Calculated properties

La<sub>2</sub>Bi<sub>7</sub>O<sub>14</sub> (P1) was studied in r²SCAN, where its energy of formation equals -1.8 eV/atom.